Simulation summary

crystal, symmetry, theory, result
Na2PuSbSe4, P2/m, r²SCAN+rVV10 shifted to the HSE06 gap, refractive index approximately perpendicular to (001) at a wavelength of 589 nm 2.86; refractive index nb at 589 nm 3.32; refractive index at 589 nm in a direction 7° from the a axis 3.24
Zr₂Pd₉Cu, "P4/mmm, No. 123", DFT (r2SCAN), unscreened plasma frequency 3.65 eV; square root of the mean-square Fermi velocity 3.97 ×10⁵ m/s; electrical resistivity times electron MFP 18.3 ×10⁻¹⁶ Ω m²; minimum plasma frequency 1.75 eV; maximum plasma frequency 4.30 eV; electrical resistivity times electron mean free path (ρ·λ) for transport along the best axis 14.3 ×10⁻¹⁶ Ω m²
Cs4CrS4, P42/nmc, r²SCAN+rVV10, average Bader volume of Cs 39.8 Å3; average Bader volume of Cr 10.2 Å3; average Bader volume of S 37.3 Å3
Sc₈CoNi₂, "C2/m, No. 12", DFT (r2SCAN), ρλ figure of merit along the worst transport axis 47.2 ×10⁻¹⁶ Ω m²; current spin polarisation P -13 %